{"compound": "Fe2 Nb1 V1", "space_group": "P4/mmm", "method": "r2SCAN with spin–orbit coupling", "orbital magnetic moment of niobium with spins along c [Bohr magnetons]": -0.013, "orbital magnetic moment of iron with spins along c [Bohr magnetons]": 0.051}
{"compound": "Co2PdPt3", "space_group": "P4/mmm", "method": "r2SCAN with spin–orbit coupling", "orbital magnetic moment of cobalt with spins along c [Bohr magnetons]": 0.097, "orbital magnetic moment of palladium with spins along c [Bohr magnetons]": 0.023, "orbital magnetic moment of cobalt with spins along the a axis [Bohr magnetons]": 0.062, "orbital magnetic moment of palladium with spins along the a axis [Bohr magnetons]": -0.006}
{"compound": "Nb2 Sn1 Ti1", "space_group": "P4_2/mmc", "method": "r2SCAN with spin–orbit coupling", "orbital magnetic moment of titanium with spins along c [Bohr magnetons]": -0.022, "orbital magnetic moment of titanium with spins along the a axis [Bohr magnetons]": -0.023}
{"compound": "FePO4", "space_group": "Cmcm", "method": "r2SCAN with spin–orbit coupling", "μ_orb of Fe (spins ∥ b) [Bohr magnetons]": 0.015, "orbital magnetic moment of iron with spins along c [Bohr magnetons]": 0.017}